Computed values

zirconium tungsten molybdenum silicide (ZrWMo2Si4) (Pmm2, orthorhombic), Ag-for-W substitution (Ag_W), on 1 of 4 sublattice sites / r2SCAN+SOC (remark: doubtful: it includes the strain energy of another functional's geometry) / substitution energy: 0.9 eV
iron nickel boride (FeNiB2) (Amm2, orthorhombic), Cu-for-Fe substitution (Cu_Fe), on 1 of 6 sublattice sites / PBE / substitution energy: 1.3 eV
Mg2SiO4 (P-3m1, trigonal), Cl-for-O substitution (Cl_O) (site 2 of 2), on 1 of 24 sublattice sites / r2SCAN (remark: doubtful: it includes the strain energy of another functional's geometry) / substitution energy: 5.9 eV
magnesium cadmium zinc oxide (Mg3CdZn2O6) (P3m1, trigonal), F-for-O substitution (F_O) (site 4 of 6), on 1 of 18 sublattice sites / SevenNet-l3i5 (machine-learned potential) / substitution energy: -0.4 eV
gallium nitride (GaN), Al-for-Ga substitution (Al_Ga), on 1 of 18 sublattice sites / PBEsol / substitution energy: -1.7 eV
2H-SnS2, Hf-for-Sn substitution (Hf_Sn), biaxial ε∥ = -2.4% on (0001), doping level 1/9 / MACE-MPA-0+D3(BJ) (machine-learned potential) / substitution energy: -3.1 eV
In2GaAlSb4 (P1), Hg substituting for Ga, 1 in 4 / r2SCAN+SOC (remark: doubtful: it includes the strain energy of another functional's geometry) / substitution energy: 0.8 eV
tetragonal KCuH3 (I4/mcm), rubidium replacing potassium, 1/8 substitution / PBEsol / substitution energy: 0.1 eV
HfSSe (P21/m), Te substituting for S, 1 in 8 / PET-MAD-S 1.6+D3(BJ) (machine-learned potential) / substitution energy: 1.4 eV
TiNb3Li4 intermetallic (R-3m, rhombohedral), Cu-for-Li substitution (Cu_Li) (site 1 of 2), biaxial ε∥ = -1% on (111), doping level 1/16 / LDA (remark: doubtful: it includes the strain energy of another functional's geometry) / substitution energy: -1.0 eV
ScPb2TaO6 (Amm2), In substituting for Pb, 1 in 8 / MACE-MPA-0 (machine-learned potential) / substitution energy: 1.0 eV
Ge2SbAlTe5 (P3m1), Sn substituting for Al, 1 in 4 / r2SCAN+SOC (remark: doubtful: it includes the strain energy of another functional's geometry) / substitution energy: 0.6 eV
Hf5C2N3 (C2/m, monoclinic), P-for-N substitution (P_N) (site 2 of 2), on 1 of 9 sublattice sites / LDA (remark: doubtful: it includes the strain energy of another functional's geometry) / substitution energy: 3.9 eV
WSnS2Se2 (P3m1, trigonal), Mo-for-W substitution (Mo_W), on 1 of 4 sublattice sites / LDA (remark: doubtful: it includes the strain energy of another functional's geometry) / substitution energy: -0.4 eV
cadmium zinc oxide (CdZn2O3) (P3m1, trigonal), Sn-for-Cd substitution (Sn_Cd), on 1 of 4 sublattice sites / PET-OMAD-S (machine-learned potential) / substitution energy: -0.5 eV
cubic Laves phase ZrV2, Sc-for-Zr substitution (Sc_Zr), on 1 of 8 sublattice sites / PBEsol / substitution energy: 0.7 eV